{"formula": "Mg2Ge4Te3Se3", "sg": "Cm", "xc": "PET-OMAD-S (machine-learned potential)", "atomic volume [Å³/atom]": 24}
{"formula": "LiAgGa₂S₄", "sg": "I4̄2m", "case": "(001) in-plane biaxial strain of -1.2%", "xc": "HSE06 hybrid DFT", "atomic volume [Å³/atom]": 20}
{"formula": "PdSe₂Br₆", "sg": "P1̄", "xc": "MACE-MPA-0+D3(BJ) (machine-learned potential)", "atomic volume [Å³/atom]": 31}
{"formula": "GaAlN₂", "sg": "P4/mmm", "case": "under uniaxial strain of -1.5% in the [100] direction", "xc": "r2SCAN meta-GGA", "atomic volume [Å³/atom]": 9}